{"compound": "wurtzite-structure GaN with 50% of its cation sites occupied by Gd", "system": "zero stress, one Ga24Gd24N48 SQS supercell, coherent switching path through the planar layered-hexagonal structure", "method": "LDA", "spontaneous polarization Ps (half the switched charge along c) [μC/cm²]": 88.5}
{"compound": "hydroxylated (0001) surface of α-Al2O3 with a bridging OH density of 15.3 nm⁻²", "system": "reaction O-H* + O-SiH2(NHtBu)* → (O)2SiH2* + tBuNH2 (later ligand exchange; following O-H* + SiH2(NHtBu)2 → O-SiH2(NHtBu)* + tBuNH2; the grafted Si is bonded to one O of the surface), surface supercell of 1.37 nm²", "method": "RPBE//r²SCAN+rVV10", "remark": "not checked against measurements; the by-product is still bonded", "reaction energy to the adsorbed products, before desorption [eV]": 0.63}
{"compound": "reaction of the SiGe oxide model cluster Ge(OH)3-OSi(OH)3 with HF and H3O⁺ in water that breaks the Ge–O bond", "system": "3 more waters included explicitly, 1 mol dm⁻³ etchant with its components already associated, proceeds associatively", "method": "ωB97M-V/SMD//B3LYP-D4", "remark": "this method missed its lab check", "relative free energy of the product complex (PC) at 25 °C, with the sum of the isolated reactants set to zero [kJ/mol]": 18.3}
{"compound": "O at an interstitial site in amorphous In-Zn oxide (In:Zn = 1:3 at. ratio)", "system": "at a site where it rests at charge 0 as a peroxide ion, with O bonded to Zn at 1.94 Å, In at 2.17 Å, and O bonded to Zn at 1.98 Å, In at 2.24 Å, In at 2.63 Å, Fermi level at the conduction band minimum, against ½O2", "method": "r²SCAN", "remark": "a learned potential made the glass; not checked against measurements, and a related check on crystals missed; a single hole may be bound too weakly; one site in one model", "E^f (q = -1) [eV]": 0.56}
{"compound": "vacancy of oxygen at the 180-degree domain wall on (010) in polar orthorhombic (Pca21) HfO2", "system": "sign-flipped tetragonal distortion, zero polar-layer shift, Pbca-like at the wall, q = +1, defect at x = 0.25, y = 0.75, z = 0.25 of the nonpolar parent cell, 3-fold O site, areal density 1/(53 Å²) on the wall, wall migration with oxygen passing through the plane of cations", "method": "r²SCAN on r²SCAN+rVV10 geometries", "remark": "not checked against measurements", "intrinsic domain-wall motion barrier (no defect) for the same wall area [eV]": 0.856}
{"compound": "NbPtGe", "space_group": "Pnma", "system": "r2SCAN structure, axes b < a < c", "method": "LAK", "resistivity–mean free path product for transport along a, constant-λ approximation [×10⁻¹⁶ Ω m²]": 21.4, "resistivity–mean free path product for transport along b, constant-λ approximation [×10⁻¹⁶ Ω m²]": 22.0, "resistivity–mean free path product for transport along c, constant-λ approximation [×10⁻¹⁶ Ω m²]": 18.4, "ρλ product (constant mean free path, from the direction-averaged conductivity) [×10⁻¹⁶ Ω m²]": 20.5}
{"compound": "V_O near the a-Al2O3/a-InGaZn4O7 interface", "system": "0.2 Å into the amorphous Al2O3 from interface 1, total charge +1, reaction: H in the O vacancy → the vacancy + H on a nearby anion", "method": "r²SCAN + transition-state theory with a kT/h prefactor", "remark": "one path at one site in one model; may include a change elsewhere in the stack; not checked against measurements", "log10(kf/s⁻¹) with zero-point energy correction at 125 °C": -1.7, "log10(kf/s⁻¹) with zero-point energy correction at 400 °C": 4.5, "log10(k_reverse [s⁻¹]) at 125 °C, incl. ZPE": -0.2, "log10(k_reverse [s⁻¹]) at 400 °C, incl. ZPE": 5.4}
{"compound": "reaction Ru(CH2CHCHCH2)(PhEt)* → Ru(CH2CHCHCH2)* + PhEt* on Ru(0001)", "system": "PhEt: ethylbenzene", "method": "optB88-vdW//rev-vdW-DF2", "remark": "the same calculation in rev-vdW-DF2 missed its lab check", "energy barrier for the surface reaction from the adsorbed initial state [eV]": 0.11, "Ea,app (from the gas-phase reactant) [eV]": -3.15}
{"compound": "tetragonal (P42/nmc) ZrO2 with Si on 6.25% of the cation sites", "system": "clamped to the polar phase's (111) plane at 0% biaxial strain, in its own lowest orientation, one quasi-random Zr30Si2O64 cell", "method": "HSE06 on r²SCAN+rVV10 geometries", "remark": "not checked against measurements", "theoretical energy band gap (counting any defect levels) [eV]": 5.8}
{"compound": "Y,Gd-codoped m-Hf0.5Zr0.5O2 (P21/c), 3.12% Y and 3.12% Gd per cation site, compensating V_O on 1.56% of O sites", "system": "σ = 0, single SQS configuration, Hf15Zr15YGdO63", "method": "LDA", "remark": "not checked against measurements; 4f levels left out", "theoretical energy band gap (counting any defect levels) [eV]": 3.7}
{"compound": "bare Cu(100) substrate", "system": "ordered monolayer of the alkyne C14H26 (R-C≡CH → RCC* + ½ H2, R = dodecyl), 1-molecule cell, 3.94 molecules/nm²", "method": "rev-vdW-DF2", "tail gauche bond count [per cell]": 0, "average number of bonds anchoring the adsorbate to the surface [per molecule]": 6, "average C–Cu bond length (molecule–surface) [angstrom]": 2.13}
{"compound": "Ge dangling bond back-bonded to two Ge and one O near the SiO2/Ge(001) interface", "system": "0.6 Å into the Ge from interface 1, total charge 0, reaction: Ge• + HF → Ge-F + H", "method": "LC-ωPBE", "remark": "one path at one site in one model; the released atom ends up bonded, not free; not checked against measurements", "energy of the reaction-path end point relative to the neutral dangling bond and HF at infinite separation [eV]": 0.25, "reaction energy at infinite separation of reactants and products [eV]": 0.71}
{"compound": "amorphous SiO2 with 4.1 OH per nm²", "system": "band of the bend of OH bonded to Si (mixed with the Si-O stretch of OH bonded to Si; motion of the slab's own bonds; the higher in wavenumber of 2 such; one mode per cell) at the reacting site before the step O-H* + SiPh(OMe)3 → O-SiPh(OMe)2* + MeOH, 1.5 nm² cell", "method": "rev-vdW-DF2", "remark": "such values missed their lab check in r2SCAN+rVV10; one small patch, and a learned potential made the glass; less sure, as it couples to atoms that were held", "harmonic vibrational wavenumber ν̃ [cm-1]": 852}
{"compound": "clean tungsten (110) surface", "system": "bis(cyclopentadienyl)dimethylhafnium adsorbed on a full inhibitor layer of ethanol (bound by EtOH → C2H5O* + ½ H2; 6.7 per nm²), less one molecule per cell,, supercell area of 1.48 nm²", "method": "optB88-vdW//r²SCAN+rVV10", "remark": "not checked against measurements; the reference layer relaxed to a lower form", "molecular adsorption energy, E(surface + molecule) − E(surface) − E(molecule) [eV]": -0.80}
{"compound": "InGaZnO4 (amorphous, bare surface)", "system": "reaction GaMe3 → GaMe2* + Me* (dissociative adsorption), simulation cell of area 1.16 nm²", "method": "HSE06-D3(BJ)//r²SCAN+rVV10", "remark": "not checked against measurements; one patch of a glass that a learned potential made", "E_ads before reaction (negative = bound) [eV]": -1.67, "ΔE from reactants at infinite separation to product [eV]": -2.27, "reaction energy (from the separated reactants to the product, at the best site found) [eV]": -2.92}
{"compound": "oxidative attack of H2O2 on the Ge–Si bond of the GeH2(SiH3)–SiH3 cluster model of SiGe in water", "system": "multistep oxidation in 1 M etchant with 3 extra explicit solvent waters", "method": "ωB97M-V/SMD//B3LYP-D4", "remark": "this method missed its lab check", "Gibbs free energy of the reactant complex relative to the separated reactants at 25 °C [kJ/mol]": 29.4, "free energy ΔG_int at 25 °C of the reaction intermediate prior to bond scission relative to the free reactants [kJ/mol]": 104.5, "Gibbs energy of the second transition state relative to the separated reactants (Ge-O forms, Ge-Si breaks, O-O breaks and 2 H transfers, 25 °C) [kJ/mol]": 131.7, "relative free energy of the product complex (PC) at 25 °C, with the sum of the isolated reactants set to zero [kJ/mol]": -397.7}
{"compound": "a-SiOCN containing 11 at.% H (Si40O40N18C10H14 cell)", "system": "reaction Si-O + H2O → Si-OH + H-O of one molecule with one Si-O bond, at a representative 1.63 Å Si–O bond, attacked Si coordinated by 2 O, 1 N and 1 C, leaving O by 2 Si, Si–O–Si angle 126°", "method": "PBE0-D3(BJ) on r²SCAN+rVV10 geometries", "remark": "the glass is a bond-switching model; the attacked bond doesn't fully break", "theoretical Eg (Γ point, TS) [eV]": 6.44, "theoretical product-state energy gap of the cell at the Gamma point [eV]": 6.28}
{"compound": "Si-Si scission by NH2O⁻(aq) (Si model cluster: Si(SiH3)(OH)2-SiH3)", "system": "with 3 extra explicit water molecules and 1 M etchant, via an associative route", "method": "LC-ωPBE-D3(BJ)/SMD//B3LYP-D4", "remark": "this method missed its lab check", "relative free energy of the product complex (PC) at 25 °C, with the sum of the isolated reactants set to zero [kJ/mol]": -104.1}
{"compound": "In-Ga-O in the amorphous phase (In:Ga at. ratio 3:1)", "system": "In atom (bonded to 6 O at 2.09 to 2.30 Å), quenched structure 2, no defects", "method": "r²SCAN with semicore states", "remark": "such values missed their lab check, which had only other elements; a learned potential made the glass", "C_Q(¹¹⁵In) [MHz]": 272}
{"compound": "gaseous Ir(thd)3", "system": "thd: 2,2,6,6-tetramethyl-3,5-heptanedionato", "method": "PBE0-D3(BJ)", "coordination bond length Ir-O, central atom to ligand [angstrom]": 1.994, "IAO partial charge of the central Ir atom [e]": 1.28, "QTAIM charge on the central Ir [e]": 1.67}
{"compound": "adsorbate-free MgO(100)", "system": "etch step *Mg + *OH + HCl(g) → *Mg-Cl + H2O(g) (HCl turning OH into H2O; once the site has reacted with 1 HCl), in-plane cell area of 1.41 nm²", "method": "rev-vdW-DF2//r²SCAN+rVV10", "remark": "not checked against measurements; other bonds change too", "overall reaction energy at the best site identified (reactants and products both separated) [eV]": 0.50}
{"compound": "gaseous AsCl(NEt2)", "system": "name: chloro(diethylamido)arsenic", "method": "ωB97M-V//ωB97X-D3(BJ)", "remark": "not checked against measurements", "electron affinity E(optimized neutral) − E(optimized anion) [eV]": 1.43}
{"compound": "bare Si(100) slab with p(2×2) dimer buckling", "system": "C atom (in C6H15O3Si; bonded to H, O and C, and to Si of the surface) of reacted Si(OEt)4 (split into C6H15O3Si (on Si) and C2H5O (on Si)), adsorbate coverage of 0.85 per nm²", "method": "r²SCAN ΔSCF on r²SCAN+rVV10 geometries", "remark": "its lab check passed, but had no case like this; other products may be lower", "C 1s core-electron binding energy (CEBE) from the adsorbate-free substrate's vacuum level on a scale anchored to one measured line [eV]": 291.22}
{"compound": "perovskite SrTiO3 with 2 substitutional Nd_Sr and 1 V_Sr in 4 formula units", "system": "most stable configuration found, fully relaxed cell, monoclinic Cm, pseudocubic a ≤ b ≤ c, monodomain, constant strain, T = 0 K", "method": "PBEsol", "remark": "the same calculation in r2SCAN+rVV10 missed its lab check; the cell is polar, so this may be a frozen ferroelectric's response; omits the quantum motion that keeps real SrTiO3 non-polar", "dielectric constant along a between fields of ±1 MV/cm": 168, "dielectric polarisation induced along a by a 1 MV cm⁻¹ field [μC/cm²]": 14.79, "energy-storage density W at E = 1 MV/cm (E ∥ a) [J/cm³]": 5.28}